Computed values

Compound & Symmetry & System & Method & Calculated electronic band gap [eV] \\
\hline
Y2Pt6Al & C2/m & +1.5% biaxial strain in the (001) plane, other dimensions held & PBEsol & 0.00 \\
Cs$_{2}$SI$_{2}$Br$_{4}$ & I4/mmm, no. 139 & - & r2SCAN & 1.09 \\
Ga$_{3}$Al$_{2}$P$_{2}$Sb$_{3}$ & I$\bar{4}$m2, no. 119 & - & HSE06 & 0.92 \\
Zr2WGe2 & P4/mbm & - & r2SCAN+SOC & 0.00 \\
Cd$_{2}$SeTe & P$\bar{4}$m2, no. 115 & - & LDA & 0.34 \\
Zn$_{2}$Hg$_{2}$SSe$_{3}$ & R3m, no. 160 & on the lattice of Cd2Hg2SSe3 & HSE06 & 0.38 \\
Ga$_{2}$Al$_{2}$AsSb$_{3}$ & Fmm2, no. 42 & Aem2 order & PBEsol & 0.29 \\
BaSr2MgP2O & I4mm & - & HSE06 & 2.13 \\
Ta$_{5}$Nb$_{2}$ & I4/mmm, no. 139 & -4.5% biaxial strain in the (001) plane & r2SCAN & 0.00 \\
SrMnSn & P4/nmm, no. 129 & at 2 GPa & HSEsol & 0.17 \\
GaTeS & P2$_{1}$/c, no. 14 & - & HSE06 & 0.46 \\
CmPt$_{2}$ & Fd$\bar{3}$m, no. 227 & +0.5% uniaxial strain along [111] & HSE06 & 0.00 \\
WTi$_{2}$Si$_{2}$C$_{5}$ & R3m, no. 160 & at 10 GPa & SCAN & 0.00 \\
rhombohedral nickel carbide & - & - & OFR2 & 0.00 \\
C4O6 & P21/c & - & DD-RSH-CAM+SOC & 7.16 \\
Co$_{9}$AuSn$_{2}$ & P$\bar{3}$m1, no. 164 & - & HSE12s & 0.00 \\